r2SCAN shifted to the HSE06 gap + spin-orbit coupling gives TlMgTeI (No. 156) a static index of refraction (electronic only) of 2.47, a high-frequency dielectric constant of 6.10, a refractive index n (λ = 589 nm) of 2.74, a Δn(λ → ∞) of 0.102, a birefringence at a wavelength of 589 nm of 0.129 and a direct optical absorption onset E_onset at 1 μm⁻¹ of 2.67 eV. r2SCAN predicts that BiScNbO6 (No. 102) has a wavelength of the dip in reflectivity of 480 nm and a minimum reflectance of the dip of 17 %. r2SCAN predicts that VFeRh2 (P4/mmm) has an electron occupation of the 3d subshell per vanadium atom of 3.8, a normalized first moment of the occupied V 3d projected density of states about EF of -2.21 eV, an electron occupation of the 3d subshell per iron atom of 6.5, a normalized first moment of the occupied Fe 3d projected density of states about EF of -3.24 eV, an electron occupation of the 4d subshell per rhodium atom of 8.3 and a normalized first moment of the occupied Rh 4d projected density of states about EF of -2.93 eV. r2SCAN predicts that Ba6RhPtAg2 (No. 14) has a D(EF) with spin-orbit interaction of 0.71 per eV per atom.